W2Al5N7 (space group P-6m2) by DFT-PBEsol → mean density of states in a window of roughly ±0.4 eV centred on E_F 0.177 states/eV per atom
Sn3Si5 (space group Cm), -3.6% uniaxial strain along [100] by PET-OMat-S (machine-learned potential) → strain-induced change in total energy 11.11 meV/atom, stress along the uniaxial loading direction (positive for tension) -3.803 GPa
Sr6N2BiSb (space group Fm-3m) by DFT-PBE → unit-cell edge length a 10.47 Å, density 5.115 g/cm^3, mean nearest-neighbor separation 2.835 Å
Ga2AlPAs2 (space group C2), +2.25% biaxial strain in the (001) plane, other dimensions held by GFN1-xTB (tight binding) → strain-induced change in total energy 9.093 meV/atom, mean in-plane stress (negative in compression) 2.745 GPa
dicopper tin trisulfide (Cu2SnS3) (space group Cm), +2% uniaxial strain along [100] by DFT-r2SCAN → mean density of states in a window of roughly ±0.4 eV centred on E_F 0.326 states/eV per atom, strain-induced change in total energy 1.328 meV/atom, stress along the uniaxial loading direction (positive for tension) 1.155 GPa
Ni3Al4 (space group C2/m) by DFT-PBE → d_min(Ni–first shell) 2.402 Å, d_max from Ni to its first coordination shell 2.519 Å
Sr3Nb2SnO9 (space group P4/mmm) by MACE-MPA-0 (machine-learned potential) → volume 14 A^3/atom
Eu2ZnGe3 (space group P-3m1) by PBE+U → volume 24 A^3/atom
SnSi3Ge4 (space group P3m1), +0.5% biaxial strain in the (11-20) plane by PET-OMat-S (machine-learned potential) → strain-induced change in total energy 0.503 meV/atom, mean in-plane stress (negative in compression) 0.683 GPa
Mg2LaTe3F (space group P-6m2) by PBE0@PBE → computed minimum direct band gap 3.338 eV
Sn2CdIn (space group Fm-3m) by DFT-PBE → lowest zone-centre optic mode frequency (negative when imaginary) 53.05 cm^-1
In3GaSe3S, two-dimensional (2D) nanosheet, +0.75% biaxial strain in its plane by DFT-PBEsol (remark: doubtful) → m_h* (harmonic average over directions) 6.825 m₀
Mn3Co3Ni2N2 (space group Pmmm) by PET-OMat-S (machine-learned potential) → bulk modulus K 125 GPa
WMo (space group Cmmm), +2.4% biaxial strain in the (100) plane by DFT (LDA) → volume 16 A^3/atom
arsenopyrite (iron arsenide sulfide), -4.5% biaxial strain in the (100) plane, other dimensions held by DFT-PBE (remark: doubtful) → lowest zone-centre optic mode frequency (negative when imaginary) 144.7 cm^-1, mean high-frequency relative permittivity 22.64, n_∞ (orientational average) 4.758
Al3AsSb2 (space group P3m1), -1% biaxial strain in the (10-10) plane by revTPSS → CBM effective mass 0.13 m₀